Task: estimate the DFT-r2SCAN result for Mo4Co2CuNi (space group Pmm2) (2 + 2 superlattice).
Answer: mean nearest-neighbour (NN) distance of copper for a coordination number of 12 2.634 Å

Task: estimate the DFT-r2SCAN result for PbInPt5Cu5 (space group Pmmm, #47) ((1+1) SL).
Answer: mean nearest-neighbour (NN) distance of copper for a coordination number of 12 2.754 Å

Task: estimate the DFT-r2SCAN result for Ni5Cu5Ti2 (space group Pmma, #51) ((2+2) SL).
Answer: mean nearest-neighbour (NN) distance of copper for a coordination number of 12 2.563 Å

Q: What does DFT-PBEsol give for Ni3Cu3Rh2 (space group Pmmm, #47) ((1+1) SL)?
A: The mean nearest-neighbour (NN) distance of copper for a coordination number of 12 is 2.544 Å.